First-principles data

tetragonal NbTiZnIn (P4mm, #99) by DFT-PBEsol -> elastic stiffness constant C13 94.60 GPa, elastic stiffness constant C33 195.6 GPa, elastic stiffness constant C44 99.83 GPa, direction-averaged Drude plasma frequency 4.024 eV, ħω_p,ab 4.670 eV, ρ0λ averaged over transport directions 14.37 10⁻¹⁶ Ω m²
tetragonal zinc silicate (I-42m, #121) by vdW-DF -> elastic stiffness constant C13 81.48 GPa, elastic stiffness constant C33 101.8 GPa, elastic stiffness constant C44 50.65 GPa, VRH Poisson's ratio 0.338, longitudinal wave speed cL in a polycrystal 5.911 km s⁻¹, speed of sound (shear waves, polycrystal) 2.927 km s⁻¹
tetragonal Rb2CaCl2I2 (I4/mmm, #139) by DFT (LDA) -> elastic stiffness constant C13 7.38 GPa, elastic stiffness constant C33 37.28 GPa, elastic stiffness constant C44 4.14 GPa, VRH Poisson's ratio 0.304, longitudinal wave speed cL in a polycrystal 3.054 km s⁻¹, speed of sound (shear waves, polycrystal) 1.620 km s⁻¹
trigonal CdTiWO6 (P312, #149) by DFT-PBEsol -> elastic stiffness constant C13 76.28 GPa, elastic stiffness constant C33 135.0 GPa, elastic stiffness constant C44 38.28 GPa, VRH Poisson's ratio 0.323, longitudinal wave speed cL in a polycrystal 5.437 km s⁻¹, speed of sound (shear waves, polycrystal) 2.778 km s⁻¹